DFT results

When a Br atom (bonded to Si of the surface) of reacted HBr (split into Br (on Si) and H (on C)) on clean 4H-SiC(11-20) surface (coverage = 0.93/nm2) is calculated with r2SCAN ΔSCF on r2SCAN+rVV10 geometries (remark: its lab check passed, but had no case like this; other products may be lower), the BE(Br 3d5/2) relative to E_vac of the surface prior to adsorption (single-line experimental calibration) is 74.16 eV.
When a Br atom (in AlBr; bonded to Al) of the adsorbed product of the step O-H* + O-AlBr2* → (O)2AlBr* + HBr (earlier: AlBr3 monomer binds at O-H and loses Br as HBr) on SiO₂ (amorphous, 4.1 surface OH per nm²) (coverage = 0.69/nm2) is calculated with PBEsol ΔSCF on r2SCAN+rVV10 geometries (remark: its lab check passed, but had no case like this; one small patch, and a learned potential made the glass; the surface is metastable, as it has a lower form; the product may have lower forms), the BE(Br 3d5/2) relative to E_vac of the surface prior to adsorption (single-line experimental calibration) is 75.15 eV.
When a Br atom (bonded to Ti) of intact adsorbed TiBr4 on Ir(111) slab with a p(2×2) array of O adatoms in threefold fcc positions (¼ monolayer) (coverage = 0.98/nm2) is calculated with PBEsol ΔSCF on r2SCAN+rVV10 geometries (remark: its lab check passed, but had no case like this; at best metastable, as a reacted form is lower; a bond of the surface opens), the Br 3d5/2 binding energy (referenced to the Fermi level, calibrated to one measured line) is 68.45 eV.
When a Br atom (bonded to Al of the surface; accepting an H bond from O) of reacted HBr (split into Br (on Al) and H (on O)) on hydroxylated α-Al2O3(0001), with 5.1 terminal OH and 5.1 bridging OH per nm² (coverage 0.73 per nm²) is calculated with r2SCAN ΔSCF on r2SCAN+rVV10 geometries (remark: its lab check passed, but had no case like this; other products may be lower), the BE(Br 3d5/2) relative to E_vac of the surface prior to adsorption (single-line experimental calibration) is 74.66 eV.